First-principles data

| formula | symmetry | system | method | remark | lowest zone-centre optic mode frequency (negative when imaginary) [cm^-1] |
|---|---|---|---|---|---|
| Sn3Ge5 | P-43m | - | GFN1-xTB (tight binding) | - | 34.19 |
| Fe2PtCu2Ni2 | C2/m | - | MACE-MPA-0 (machine-learned potential) | - | 105.3 |
| Ag2ClI | P3m1 | +1.5% strain along [11-20], no Poisson relaxation | PBEsol | - | 17.61 |
| LaGa2 | P6/mmm | (11-20) in-plane biaxial strain of -3.6% | r²SCAN | - | 80.93 |
| Y3C2 | R-3m | - | PBEsol | - | 62.05 |
| Fe4Pd3 | I4/mmm | - | EAM (force field) | - | 77.52 |
| TaCoSi | F-43m | - | PBEsol | - | 270.9 |
| Ag2HfS2Se | C2/m | - | PET-OMAD-S (machine-learned potential) | - | 22.41 |
| BaPb4S5 | Immm | - | PET-MAD-S 1.6 (machine-learned potential) | - | -39.96 |
| Ti2WC2 | P4/mbm | - | PBEsol | - | 156.9 |
| TaRhCo2 | P4/mmm | - | PET-OMat-S (machine-learned potential) | - | 134.8 |
| cinnabar-type mercuric selenide | P3_221 | under an applied pressure of 1 GPa | LDA | - | 31.07 |
| magnesium metatitanate | I4/m | - | rigid-ion Morse (force field) | - | 60.44 |
| BaMnOsO6 | P312 | - | SevenNet-0 (machine-learned potential) | - | 80.97 |
| Rb2SnCl4 | C2/m | - | PET-OMat-S (machine-learned potential) | doubtful: it relaxed to a cell whose proportions differ from the given one's by over 8% | -25.38 |
| VTaO4 | P2/c | - | r²SCAN | - | 115.3 |
| Cd3SeTe2 | I-4m2 | - | PBEsol | - | 30.08 |
| Ti6IrGa2 | P-62m | - | MACE-MPA-0 (machine-learned potential) | - | 71.43 |
| LuNiIn2 | Cmcm | - | PET-OMat-S (machine-learned potential) | - | 65.69 |
| La2RuGa10 | I4/mmm | - | MACE-MPA-0 (machine-learned potential) | - | 23.38 |
| CH3N3O2Se | P-1 | under an applied pressure of 2 GPa | r²SCAN+D3(BJ) | - | 53.63 |
| Mg3STe2 | P3m1 | - | r²SCAN | - | 26.63 |
| Fe4CoPt3 | P4/mmm | - | PET-OMat-S (machine-learned potential) | - | 53.64 |
| Zr4InBi | Cmmm | - | MACE-MPA-0 (machine-learned potential) | - | 45.90 |
| InGeP | R3m | - | PET-OMat-S (machine-learned potential) | - | 33.31 |
| Pb2SeBr2 | R-3m | - | rev-vdW-DF2 | - | 39.49 |
| Ba4SbTe2F | I4/mmm | - | PBEsol | - | -109.9 |
| In2Al6P5As3 | P3m1 | - | PET-OMAD-S (machine-learned potential) | - | 29.83 |
| C6H6N2OTe2 | P2_1 | - | rVV10 | - | 34.49 |
| Y3Cu4Al2 | C2/m | - | HSE06 | - | 77.97 |
| C4H16Cl4FeN2 | P21/c | at 0.5 GPa | SevenNet-l3i5+D3(BJ) (machine-learned potential) | - | 37.64 |
| LiSbS | P21/m | - | LDA | - | 36.18 |